DFT results

1. InNbO$_3$ [R$\bar{3}$]: HSE06 hybrid DFT calculated bandgap energy 1.54 eV
2. Pd8In2As [P4/mmm]: r2SCAN meta-GGA bare Drude plasma energy 3.91 eV, minimum unscreened ħω_p over polarizations 3.41 eV, −Re(ε)/Im(ε) at a wavelength of 633 nm 0.48, α$_s$ (opaque sample) 36 %, visible light transmission (VLT) through a 10 nm film 22 %, spectral width of the hyperbolic regime 0.00 eV
3. CuInHfTe$_3$ [P2$_1$/m]: r2SCAN+rVV10 electron mass parallel to the b-axis 0.29 m₀, m$_e$* (19° from [100]) 0.60 m₀, electron effective mass at 19° from the normal to the ab plane 1.1 m₀
4. Pt$_4$Zn$_7$Ga [P$\bar{1}$]: r2SCAN meta-GGA n(Pt 5d) per atom summed over filled states 9.3, DOS-weighted average of E − E$_F$ over occupied Pt 5d states -3.52 eV, n(Zn 3d) per atom summed over filled states 10, DOS-weighted average of E − E$_F$ over occupied Zn 3d states -7.53 eV, n(Ga 4s) per atom summed over filled states 1.5, DOS-weighted average of E − E$_F$ over occupied Ga 4s states -7.17 eV
5. RbTlMnCl$_4$ [P2$_1$/m]: r2SCAN+U+rVV10 enthalpy of formation -1.65 eV/atom
6. CaAuGe [Pnma]: r2SCAN meta-GGA R at λ = 450 nm 50 %, R at λ = 550 nm 47 %, R at λ = 633 nm 42 %, R at λ = 650 nm 42 %
7. Ac$_2$AgIrO$_8$ [P$\bar{1}$]: r2SCAN meta-GGA mean Bader atomic volume of silver 17.5 Å^3, mean Bader atomic volume of actinium 20.4 Å^3, mean Bader atomic volume of iridium 10.2 Å^3, mean Bader atomic volume of oxygen 12.8 Å^3
8. ethylene glycol (C$_2$H$_6$O$_2$): r2SCAN+rVV10 G 7.9 GPa, Young modulus 19.7 GPa, lateral contraction ratio ν 0.25, mass density 1.40 g/cc, bulk modulus of elasticity 12.7 GPa, universal anisotropy index (5G_V/G$_R$ + K$_V$/K$_R$ − 6) 1.2
9. MnFe$_2$Cl$_8$ [C2/m]: r2SCAN+U+rVV10 shifted to the HSE06 gap long-wavelength refractive index 1.88, electronic part of the relative permittivity (ε$_{el}$) 3.54, 589 nm refractive index 1.98, long-wavelength refractive-index anisotropy 0.147, birefringence Δn at 589 nm 0.195, Abbe's number 9.3
10. Y3AuO6 [P-1]: r2SCAN meta-GGA n(Y 4d) per atom summed over filled states 1.2, mean energy of the filled yttrium 4d states measured from the valence band edge -2.51 eV, n(Au 5d) per atom summed over filled states 8.8, mean energy of the filled gold 5d states measured from the valence band edge -3.82 eV, n(O 2p) per atom summed over filled states 4.9, mean energy of the filled oxygen 2p states measured from the valence band edge -2.03 eV
11. ScVGe [I4/mmm]: r2SCAN meta-GGA elastic stiffness C11 126 GPa, elastic stiffness C12 83.2 GPa, elastic stiffness C13 63.3 GPa, elastic stiffness C33 216 GPa, elastic stiffness C44 74.7 GPa, elastic stiffness C66 102 GPa
12. Ca2Pd3CuAs4 [P-4m2]: r2SCAN meta-GGA enthalpy of formation -0.72 eV/atom